| Crystal | Space group | Case | Theory | Remark | Result |
|---|---|---|---|---|---|
| TaP | P$\bar{6}$m2 | constrained to the MoP lattice | DFT (LDA) | - | DOS near E$_{F}$ (about ±0.2 eV) 0.157 states/eV per atom; mean Fermi speed 4.614 10⁵ m/s; direction-averaged Drude plasma frequency 2.571 eV; free-carrier plasma energy in the ab plane 2.325 eV; Drude plasma frequency for light polarized along c 3.004 eV; orientation-averaged ρλ product 38.00 10⁻¹⁶ Ω m² |
| ZrRuNb$_{2}$N$_{4}$ | P$\bar{6}$m2 | constrained to the ZrTaNb$_{2}$N$_{4}$ lattice | DFT (LDA) | doubtful | DOS near E$_{F}$ (about ±0.2 eV) 0.499 states/eV per atom |